Relaxed structures from a DFT study of cleavage through a sheet of P on Cu sites in the (100) plane of Cu (Fm-3m); 3.92 P per nm² or 1 per 4 primitive cells of the plane, neutral cell, cut between atomic planes 1.79 Å apart

They can include metastable forms, forms that only their symmetry keeps from distorting, and reference structures, such as a clean host or a free molecule. Many lattices were held, and may come from another functional. Learned potentials proposed many of the starting structures, and made any amorphous part.

A slab (31 Cu and 1 P atoms), relaxed in r2SCAN with the first 8 atoms held:
32
Lattice="5.0534 0 0 0 5.0534 0 0 0 25" pbc="T T F"
Cu 0 0 11.61
Cu 2.526 0 11.61
Cu 0 2.526 11.61
Cu 2.526 2.526 11.61
Cu 1.263 1.263 13.397
Cu 3.79 1.263 13.397
Cu 1.263 3.79 13.397
Cu 3.79 3.79 13.397
Cu 1.264 1.264 6.296
Cu 3.789 1.264 6.296
Cu 1.264 3.789 6.296
Cu 3.789 3.789 6.296
Cu 0 0 8.03
Cu 2.526 0 8.025
Cu 0 2.526 8.025
Cu 2.526 2.526 8.026
Cu 1.264 1.264 9.823
Cu 3.789 1.264 9.823
Cu 1.264 3.789 9.823
Cu 3.789 3.789 9.823
Cu 0 0 15.163
Cu 2.526 0 15.177
Cu 0 2.526 15.177
Cu 2.526 2.526 15.223
Cu 1.25 1.25 16.99
Cu 3.803 1.25 16.99
Cu 1.25 3.803 16.99
Cu 3.803 3.803 16.99
P 0 0 18.746
Cu 2.526 2.526 18.684
Cu 2.526 0 18.768
Cu 0 2.526 18.768

A periodic cell of the crystal with a sheet of the guest (Cu31P), relaxed in r2SCAN with its height free:
{"group": "P4/mmm", "cell": {"a": 5.053, "c": 14.369}, "sites": [["Cu", "1a", 0, 0, 0], ["Cu", "1c", 0.5, 0.5, 0], ["Cu", "1d", 0.5, 0.5, 0.5], ["Cu", "2e", 0, 0.5, 0.5], ["Cu", "2f", 0, 0.5, 0], ["Cu", "2g", 0, 0, 0.247], ["Cu", "2h", 0.5, 0.5, 0.2506], ["Cu", "4i", 0, 0.5, 0.2494], ["Cu", "8r", 0.2492, 0.2492, 0.3746], ["Cu", "8r", 0.2508, 0.2508, 0.1244], ["P", "1b", 0, 0, 0.5]]}
